Calculated properties

We ran r²SCAN on a neutral V_N center in TiSi2N4 [R-3m] and found that its change of the net moment by a vacancy is 0.00 μB.
When Sc4Hf4C7 [P2/m] (pair: Hf Sc) is calculated with PET-OMATPES scaled to r²SCAN, in a cluster expansion on structures that the potential relaxed and DFT didn't (remark: or higher, for two elements that lie mostly apart), the temperature of full disorder by a learned potential's cluster expansion, scaled to DFT is 4000 K.
We ran r²SCAN+U+rVV10 on the (001) facet of copper metasilicate [C2/m] and found that its surface energy is 0.1 J/m2.
We ran the study of doping limits (r²SCAN, against HSE06's band edges) on Zn2La2SbAsO2 [P2/m] and found that its p-type doping limit above the valence-band top is -0.84 eV and its n-type doping limit below the conduction-band bottom is 0.64 eV.
We ran r²SCAN+rVV10 on In2Te2S [Imm2] and found that its volume is 33 Å³/atom.
We ran r²SCAN on Nb8Mn3O16 [P-1] and found that its magnetic moment is 0.0 μB/atom.
We ran r²SCAN on CuAs2O6 [C2/m] and found that its formation energy is -1.2 eV/atom.
We ran HSE on wurtzite beryllium telluride [P63mc] and found that its calculated least direct gap is 3.53 eV. Experimentally, BeTe (F-43m) has a smallest direct gap of 4.1 eV (298 K).
When YGe2 [Cmcm] is calculated with r²SCAN, the mean energy of a set of vacancies is 1.53 eV.
When BPO4NH3 [P1] is calculated with r²SCAN+D4, the shear modulus is 31 GPa and the Young's modulus is 75 GPa.
We ran GGA-PBEsol on the (0001) facet of Cu3Pt5Li [P-3m1] and found that its surface energy is 1.1 J/m2.
We ran DFT-LDA on Rb2Te3 [Immm] and found that its bulk modulus is 23 GPa.
When Ca3Y2Ge5 [Cmcm] is calculated with a learned potential, on a structure that the potential relaxed and DFT didn't, the volume by a learned potential, on a structure that it relaxed and DFT didn't is 23.45 Å³ per atom, the formation energy by a learned potential, on a structure that it relaxed and DFT didn't is -0.763 eV per atom and the energy above rivals by a learned potential, on a structure that it relaxed and DFT didn't is 30 meV per atom.
We ran r²SCAN+D4 on NbMoTe4 [Pmn21] and found that its formation energy is -0.4 eV/atom.
When Pb2AcBr2F5 [P4/nmm] is calculated with r²SCAN+rVV10, the formation energy is -2.9 eV/atom.
When Al5MgLu5SiO18 [P-1] is calculated with r²SCAN, the bulk modulus is 221 GPa.
We ran r²SCAN+rVV10 on PdKAs2 [P2/m] and found that its magnetic moment is 0.0 μB/atom.
When ordered Ba0.5Sr0.5PbO3 [Pmn21] is calculated with r²SCAN, the density is 7.97 g/cm³, the energy above competing phases is 9 meV/atom and the cohesive energy is 4.57 eV/atom.
When Rb2Ge2Se5 [I-42m] is calculated with r²SCAN+rVV10, the volume is 34 Å³/atom.
When Li3RhH(C6H3O3N)(C6H4O3N)3·4H2O [P1] is calculated with r²SCAN+D4, the magnetic moment is 0.0 μB/atom.
When Si17O6N14 [P21] (compare: mixture) is calculated with GGA-PBEsol, the volume in PBEsol is 12.62 Å³ per atom and the formation energy in PBEsol is -1.490 eV per atom.
When FeTaGe [F-43m] (elements: metals) is calculated with r²SCAN (remark: another defect is cheaper), the energy of the cheapest swap of two unlike atoms is 2.61 eV.
When the (10-10) facet of Zr4AlN3 [P63/mmc] is calculated with r²SCAN, the surface energy is 1.8 J/m2.
When the (120) surface of NdCuO3 [Pnma] is calculated with r²SCAN+U, the surface energy is 1.2 J/m2.